PET-OMat-S (machine-learned potential) run on Al1 B1 N2 [No. 31] finished: average κL at 300 K = 52.91 W/m·K, average κL at 300 K (isotopically pure) = 53.87 W/m·K
vdW-DF2 run on InSe [C2/m], -4.5% uniaxial strain along [001], other dimensions held finished: E_strained − E_unstrained = 4.424 meV per atom, stress along the uniaxial loading direction (positive for tension) = -0.967 GPa
PBE0 run on InGaAs2 [I-42d] finished: calculated band gap Eg = 1.36 eV [measured: Ga0.5In0.5As (alloy): band gap = 0.8 eV (polycrystal, 100 K, direct, n = 5e16 to 2.5e18 cm-3, photoconductivity)]
HISS run on Fe3 Ga1 Si2 [No. 123] finished: atomic volume = 10.2 Å³/atom
HSE run on ordered MgSe₀.₅S₀.₅ [No. 115], superlattice, 4/4 stacking finished: calculated band gap Eg = 3.83 eV
HSE run on Au1 Ga1 In2 O6 [No. 2] finished: K0 = 176 GPa
HISS run on Al1 Cd1 In1 Se3 Te1 [No. 1], ε_[100] = +1.2%, uniaxial finished: calculated band gap Eg = 2.47 eV
PET-OMAD-S (machine-learned potential) run on Ge11 Sn3 [No. 160] finished: GH = 29.38 GPa, aggregate Young's modulus Y (VRH) = 74.98 GPa, elastic modulus C11 = 98.55 GPa, elastic modulus C12 = 35.09 GPa, elastic modulus C13 = 31.68 GPa, elastic modulus C33 = 108.3 GPa
GGA-PBEsol run on ordered Ba₀.₇₅Ca₀.₂₅Te [No. 65], biaxially strained by -2% in the (001) plane finished: atomic volume = 38.2 Å³/atom
r²SCAN run on Mn5 Sc1 [No. 216] (remark: not the ground state; doubtful; without LO-TO splitting) finished: highest phonon wavenumber at q = 0 (without LO–TO splitting) = 354 cm-1
PET-MAD-S 1.6 (machine-learned potential) run on ordered ZnS₀.₄Se₀.₆ [No. 44] finished: E_f = -0.93 eV atom⁻¹
HSE run on Cd2 Cs2 Po2 S1 [No. 12], ε_[001] = +2%, uniaxial finished: first-shell Cs bond distance (max.) = 3.452 Å, average Poisson strain = -0.479 %
GGA-PBEsol run on CaMoSe4 [I41/a] (remark: doubtful: differences from other cells or methods may come from unequal k-meshes, smearings or other settings) finished: GH = 7.94 GPa, aggregate Young's modulus Y (VRH) = 22.24 GPa, elastic modulus C11 = 60.12 GPa, elastic modulus C12 = 31.91 GPa, elastic modulus C13 = 29.61 GPa, elastic modulus C33 = 42.00 GPa
HSE run on AgZnNO4 [I-4] finished: crystal density = 4.704 g/cc, avg. NN distance rNN = 1.589 Å, unit cell dimension a = 5.090 Å, unit-cell edge length c = 6.847 Å, ⟨dNN⟩ (N site, 4-fold coordination) = 1.364 Å
GGA-PBEsol run on Al5 Ir1 Ni2 Ru2 [No. 99], +3% [100] uniaxial strain, lateral dimensions fixed finished: electron-phonon coupling strength λ = 0.275, electron mean free path at 300 K = 10.87 nm
GGA-PBEsol run on hafnium indium carbide MAX phase, under 4 GPa finished: intrinsic resistivity at 300 K = 11.4 μΩ·cm [measured: Hf2InC (211 MAX phase, P63/mmc) at ambient pressure: resistivity = 55 μΩ cm (300 K)]